* CuBa2N2 (space group I4/mmm), K_Ba defect, on 1 of 10 sublattice sites: HSE06 near-Fermi-level density of states (DOS, window half-width ≈ 0.4 eV) 0.475 states/eV per atom
* Al3Ga3N5P (space group Cm), neutral Vac_Ga defect (site 3 of 3), pure-element reservoirs, 36-atom supercell: SevenNet-0 (machine-learned potential) energy of formation 2.38 eV
* VAg3Te4 (space group P-43m): AM05 calculated widest DOS gap near the Fermi level E_F 0.411 eV, calculated energy gap between occupied and unoccupied states 0.411 eV
* scheelite-type ScVO4 (space group I41/a), Re substituting for V, 1 in 8: r2SCAN total spin moment per cell 2 Bohr magnetons, maximum atom-resolved spin moment 0.862 Bohr magnetons